Computed values

r2SCAN+rVV10 gives an O vacancy near the interface of amorphous SiO2 on amorphous InGaZnO4 (1.6 Å into the amorphous SiO2 from interface 1, total charge 0, reaction: the O vacancy + H2 → 2 H on its cations) (remark: one path at one site in one model; the bonds that change differ from those named; may include a change elsewhere in the stack; not checked against measurements) a forward activation energy of 1.63 eV, a reverse barrier of 2.05 eV and a reaction energy ΔE$_r$ (E$_{FS}$ − E$_{IS}$) of -0.42 eV.

HSE06 predicts that an interfacial Si dangling bond with two Si and one O neighbours at SiO$_2$ on Si$_{0.75}$Ge$_{0.25}$(001) coherently strained to Si (0.7 Å into the Si0.75Ge0.25 from interface 2, total charge 0, reaction: Si-H → bare Si + H on a nearby anion) (remark: one path at one site in one model; this method missed its lab check) has a forward activation energy of 3.23 eV, a reverse barrier of 0.70 eV and a reaction energy ΔE$_r$ (E$_{FS}$ − E$_{IS}$) of 2.53 eV.

r²SCAN gives a Si dangling bond (backed by two O and one Si) near the interface of SiO2 on Si(110) (1.4 Å into the amorphous SiO2 from interface 1, total charge -1, reaction: Si-H + H in a bond of the channel → bare Si + H2) (remark: one path at one site in one model; the bonds that change differ from those named; the same calculation in HSE06 missed its lab check) a forward activation energy of 1.70 eV.

r²SCAN predicts that an O vacancy near the interface of a HfO$_2$ and SiO$_2$ bilayer on Si(001), HfO$_2$ outermost (1.6 Å into the amorphous HfO2 from interface 2, the first interface of SiO2 with HfO2, total charge +1, reaction: H in the O vacancy → the vacancy + H on a nearby anion) (remark: one path at one site in one model; an end point may not be fully relaxed; not checked against measurements) has a forward activation energy of 2.94 eV, a reverse barrier of 0.61 eV and a reaction energy ΔE$_r$ (E$_{FS}$ − E$_{IS}$) of 2.34 eV.

r²SCAN predicts that a regular O atom near the interface of an amorphous Al$_2$O$_3$ film on a bixbyite In$_2$O$_3$(001) surface (0.1 Å into the amorphous Al2O3 from interface 1, total charge +1, reaction: O-H → H on another O, sought towards the channel's middle) (remark: one path at one site in one model; not checked against measurements) has a forward activation energy of 0.02 eV, a reverse barrier of 0.69 eV and a reaction energy ΔE$_r$ (E$_{FS}$ − E$_{IS}$) of -0.66 eV.

HISS predicts that a Si dangling bond (backed by three O) near the interface of SiO2 on the polar faces of 4H-SiC (4.6 Å into the amorphous SiO2 from interface 1, the Si face, (0001), of 4H-SiC against SiO2, total charge 0, reaction: Si• + H2 → Si-H + H) (remark: one path at one site in one model; the same calculation in HSE06 missed its lab check) has a forward activation energy of 0.48 eV, a reverse barrier of 0.26 eV and a reaction energy ΔE$_r$ (E$_{FS}$ − E$_{IS}$) of 0.22 eV.

r2SCAN+rVV10 gives a Si dangling bond (backed by one Ge, one O and one Si) near the interface of HfO2/SiO2 on Si0.75Ge0.25(001) strained to Si (0.6 Å into the Si0.75Ge0.25 from interface 1, the upper (001) face of Si0.75Ge0.25 against SiO2, total charge 0, reaction: Si• + H2S → Si-SH + H) (remark: one path at one site in one model; the released atom ends up bonded, not free; more than one step, with one saddle converged; not checked against measurements) a forward activation energy of 0.31 eV and a reverse barrier of 0.32 eV.

HISS gives an N dangling bond (backed by three Ga) near the interface of SiO$_2$ on the polar faces of GaN (1.0 Å into the GaN from interface 2, the N face, (000-1), of GaN against SiO2, total charge 0, reaction: among the atoms of N-H + H′2, a step that breaks H-H and forms N-H and Si-H) (remark: one path at one site in one model; a more direct path may be much lower; not checked against measurements) a forward activation energy of 0.90 eV and a reverse barrier of 0.94 eV.

HISS predicts that oxygen vacancy (V_O) close to the interface between amorphous HfO$_2$ and amorphous In$_2$O$_3$ (1.6 Å into the amorphous In2O3 from interface 2, total charge +1, reaction: H in the O vacancy → the vacancy + H on a nearby anion) (remark: one path at one site in one model; an end point may not be fully relaxed; not checked against measurements) has a forward activation energy of 0.99 eV.

RPBE gives near-interface trivalent silicon (two Si back bonds, one O back bond), HfO$_2$ on Si(001) (0.6 Å into the Si from interface 2, the lower (001) face of Si against HfO2, total charge 0, reaction: Si• + H2 → Si-H + H) (remark: one path at one site in one model; the released atom ends up bonded, not free; the same calculation in HSE06 missed its lab check) a forward activation energy of 0.74 eV, a reverse barrier of 0.80 eV and a reaction energy ΔE$_r$ (E$_{FS}$ − E$_{IS}$) of -0.05 eV.

HSE06 predicts that near-interfacial oxygen vacancy in the Si$_4$O$_5$N$_2$/Si(001) system (0.8 Å into the amorphous Si4O5N2 from interface 1, total charge +1, reaction: among the atoms of Si-H-Si, a step that breaks Si-H and forms N-H) (remark: one path at one site in one model; a more direct path may be much lower; not checked against measurements) has a forward activation energy of 3.11 eV and a reverse barrier of 1.74 eV.

RPBE gives near-interface regular Al–O bond, a-Al$_2$O$_3$ on a-SiO$_2$ (0.6 Å into the amorphous Al2O3 from interface 1, total charge 0, reaction: Al-O + H2O → Al-OH + H-O) (remark: one path at one site in one model; the bonds that change differ from those named; an end point may not be fully relaxed; more than one step, with one saddle converged; not checked against measurements) a forward activation energy of 1.08 eV.

LC-ωPBE predicts that a gallium dangling bond back-bonded to three nitrogen atoms near the interface of Si$_3$N$_4$ with the (1$\bar{1}$00) surface of GaN (0.7 Å into the GaN from interface 1, total charge 0, reaction: Ga• + H2 → Ga-H + H) (remark: one path at one site in one model; a doubtful saddle; no saddle lies above both ends; not checked against measurements) has a forward activation energy of 0.98 eV.

r2SCAN+rVV10 gives an O vacancy near the interface of amorphous HfO2 on monolayer WS2 (2.1 Å into the amorphous HfO2 from interface 1, total charge +1, reaction: H in the O vacancy → the vacancy + H on a nearby anion) (remark: one path at one site in one model; not checked against measurements) a forward activation energy of 2.51 eV.

HSE06 gives oxygen vacancy (V_O) close to the interface between amorphous Al$_2$O$_3$ and amorphous InGa$_3$Zn$_2$O$_8$ (5.2 Å into the amorphous Al2O3 from interface 1, total charge +2, reaction: H in the O vacancy + H on a nearby anion → the vacancy + H2) (remark: one path at one site in one model; the H2 is bound to the site; the reactants have a lower arrangement; not checked against measurements) a forward activation energy of 1.14 eV.

r2SCAN+rVV10 gives a N3≡Si• dangling bond near the Si$_3$N$_4$/Al$_{0.25}$Ga$_{0.75}$N polar-face interfaces (1.0 Å into the amorphous Si3N4 from interface 2, the N face, (000-1), of Al0.25Ga0.75N against Si3N4, total charge 0, reaction: among the atoms of Si• + HCl, a step that breaks N-Si and Si-H and forms N-H and Si-Cl) (remark: one path at one site in one model; a more direct path may be much lower; not checked against measurements) a forward activation energy of 1.17 eV.